Computed values

Ti-V-W compound TiV2W (Immm), under biaxial strain of -2% in the (100) plane
functional: PBEsol
calculated energy gap: 0.0 eV